Computed values

GGA-PBEsol run on ordered Mg0.5Cd0.5Cl2, two-dimensional structure, uniaxial strain ε_yy = -1%, y in-plane and ⊥ shortest lattice vector finished: lattice constant a = 6.450 Å, lattice constant b = 7.381 Å, mean distance to the nearest neighbour = 2.524 Å, height between the outermost atoms = 2.856 Å, shortest distance from Cd to its first shell of neighbours = 2.616 Å, longest distance from Cd to its first shell of neighbours = 2.629 Å
SevenNet-l3i5 (machine-learned potential) run on SnSi11 [R3], +3% biaxial strain in the (0001) plane finished: energy relative to the unstrained cell = 18.71 meV/atom, mean in-plane stress, positive in tension = 4.447 GPa